{"compound": "BiSc2S", "space_group": "No. 166", "method": "r²SCAN", "volume [Å³ per atom]": 21.9}
{"compound": "CoI3", "space_group": "No. 12", "system": "+1.6% uniaxial strain along [010]", "method": "LDA", "volume [Å³ per atom]": 27.6}